Computed values

crystal	symmetry	case	method	result
CIn₂N₄Y₇	P3̄m1, No. 164	(101̄2) facet	r²SCAN	γ_surf 1.05 J m-2
AsPSrTh	R3m, No. 160	temperature: 300, grain: 50	Boltzmann equation in r2SCAN+rVV10	average lattice thermal conductivity at 300 K from the Boltzmann transport equation with r2SCAN 7.65 W/m·K; lowest principal lattice thermal conductivity at 300 K from the phonon Boltzmann equation with r2SCAN force constants 5.53 W/m·K; ratio of κ_L in the most conductive direction to that in the least conductive at 300 K (Boltzmann transport, r²SCAN) 1.58; mean relative phonon linewidth at 300 K (BTE, r2SCAN) 0.85 %; wave-like tunneling fraction of the lattice thermal conductivity at 300 K from the Boltzmann transport equation with r2SCAN 0.74 %; average lattice thermal conductivity at 300 K for a grain size of 50 nm (r2SCAN+rVV10) 3.8 W/m·K
LaSiAsP2	Pna21	-	r²SCAN	total magnetic moment per atom 0.00 μB per atom
BaBi₄K₃O₁₂	Im3̄m, No. 229	-	r2SCAN+rVV10, for the best-conducting or the mean polarisation	threshold energy for interband transitions to give ε″ = 1 (most conductive or averaged polarisation) 1.31 eV; E_pl of the lowest plasmon mode (best-conducting or average polarization) 1.22 eV
B₂Co₃Ni	Pma2, No. 28	-	r²SCAN	total magnetic moment per atom 0.00 μB per atom
Ba₃Ca₁₂Nb₁₆O₄₈Rb	Fm3̄, No. 202	-	r²SCAN	cell volume per atom 12.6 Å³/atom
CsPdTe	Pnma, No. 62	-	GGA-PBEsol	compression modulus 19 GPa
N₄Si₂Ti	P3̄m1, No. 164	-	HSE	cell volume per atom 10.9 Å³/atom
Be₄S₅Zn	I4̄, No. 82	-	DD-RSH-CAM with spin-orbit coupling	calculated DD-RSH-CAM direct–fundamental gap difference E_g,dir − E_g 0.51 eV
Ge₂MoV₅	C2, No. 5	-	r²SCAN	cell volume per atom 13.6 Å³/atom
Sr2PbNbO6	P21/c	-	r²SCAN	transport spin polarisation P_t (negative for minority spin) 0.00 %; min. plasma freq. over all directions 2.42 eV; max. eigenvalue of the ω_p tensor 2.51 eV; electron mean free path–resistivity product λρ_0 34.3 10⁻¹⁶ Ω m²; ρλ along the best axis 33.2 10⁻¹⁶ Ω m²; worst-axis ρλ product 36.2 10⁻¹⁶ Ω m²
Ba₂Bi₃O₁₂SnSr₂	R3̄, No. 148	-	r2SCAN+rVV10	energy relative to the most stable decomposition products 38 meV atom⁻¹; D(E_F) 0.16 per eV per atom